First-principles data

CrO6TaTi (P4_2nm, no. 102), gap: HSE06, wavelength: 193, thickness: 500
functional: r²SCAN with independent particles and HSE06's gap, at long wavelengths
long-wave refractive index by independent particles: 2.27
long-wave birefringence by independent particles: 0.134

Ca2FeO6Os (Cm, no. 8), gap: own, wavelength: 589, thickness: 50
functional: r²SCAN+U with independent particles and r²SCAN+U's gap, at long wavelengths
long-wave refractive index by independent particles: 2.68
long-wave birefringence by independent particles: 0.072

S6Se7Si3Te3W5 (Pm, no. 6), gap: HSE06, wavelength: 589, thickness: 500
functional: r²SCAN+rVV10 with independent particles and HSE06's gap, at long wavelengths
long-wave refractive index by independent particles: 2.88
long-wave birefringence by independent particles: 0.567

AgCa2O3 (P-1, no. 2), gap: HSE06, wavelength: 589, thickness: 30
functional: r²SCAN with independent particles and HSE06's gap, at long wavelengths
long-wave refractive index by independent particles: 2.40
long-wave birefringence by independent particles: 1.035

Ge3Hf4O16Rb4 (P1, no. 1), gap: HSE06, wavelength: 420, thickness: 500
functional: r²SCAN with independent particles and HSE06's gap, at long wavelengths
long-wave refractive index by independent particles: 1.62
long-wave birefringence by independent particles: 0.005

Cl8HfZr (C2, no. 5), gap: HSE06, wavelength: 589, thickness: 500
functional: r²SCAN+rVV10 with independent particles and HSE06's gap, at long wavelengths
long-wave refractive index by independent particles: 1.96
long-wave birefringence by independent particles: 0.054

Mg3Se2Te2 (P2_1/c, no. 14), gap: HSE06, wavelength: 589, thickness: 500
functional: r²SCAN with independent particles and HSE06's gap, at long wavelengths
long-wave refractive index by independent particles: 2.40
long-wave birefringence by independent particles: 0.153

Nb2V4O9 (P-3c1), gap: HSE06, wavelength: 589, thickness: 30
functional: r²SCAN+U with independent particles and HSE06's gap, at long wavelengths
long-wave refractive index by independent particles: 3.11
long-wave birefringence by independent particles: 0.293